First-principles data

Calculations on Cs6Tl4Ca5Cl20 (P1) with r2SCAN+rVV10 yield a total magnetic moment per atom of 0.00 μB per atom.
Calculations on YAgSe2 (P-421m) with DFT (r2SCAN) yield an electron effective mass m* of 0.43 m₀.